Computed values

At the HSE level, Sr2TiVO6 (I4/mmm) shows a computed smallest direct gap of 1.89 eV, a mass density of 5.30 g/cm³ and a formation energy with respect to competing phases of 16 meV/atom.
At the HSE level, Ag2HgSiS4 (I-42m) shows a computed smallest direct gap of 1.70 eV and a bandgap calculated with spin–orbit coupling (SOC) of 1.53 eV.
At the HSE level, Na2Si2O5 (P2/c) shows a computed smallest direct gap of 6.57 eV.
At the HSE level, AlTiAsO6 (P4_2nm) shows a computed smallest direct gap of 3.32 eV, a bandgap calculated with spin–orbit coupling (SOC) of 3.32 eV, a mass density of 4.84 g/cm³ and a formation energy with respect to competing phases of 65 meV/atom.
At the HSE level, MgRu2OsSi4 (P-1) shows a computed smallest direct gap of 0.71 eV and a bandgap calculated with spin–orbit coupling (SOC) of 0.70 eV.
According to HSE, ordered Sr0.5Ca0.5O2 (C2) has a computed smallest direct gap of 5.31 eV.
According to HSE, La2YMgO5Cl (Pcca) has a computed smallest direct gap of 4.35 eV.
At the r²SCAN+U level, FeSbO3 (P2_1/c) shows a computed smallest direct gap of 1.97 eV.
According to HSE, Ge2MoN4 (P6_3/mmc) has a computed smallest direct gap of 2.04 eV and a bandgap calculated with spin–orbit coupling (SOC) of 1.25 eV.
At the r²SCAN level, NaVB2O6 (Cmc21) shows a computed smallest direct gap of 2.76 eV.
According to r²SCAN+rVV10, CdAl2SiSb4 (I-42m) has a computed smallest direct gap of 1.38 eV.
At the HSEsol level, Y3BiO6 (R-3) shows a computed smallest direct gap of 3.76 eV, a bandgap calculated with spin–orbit coupling (SOC) of 3.33 eV, a mass density of 6.28 g/cm³ and a formation energy with respect to competing phases of 96 meV/atom.